Q: What does LDA give for a 2D sheet of ordered GaTe0.25Se0.25S0.5 (remark: doubtful: it includes the strain energy of another functional's geometry)?
A: The E_mix (reference: Ga2SeS and Ga2TeS sheets of the same type) is -0.013 meV per atom.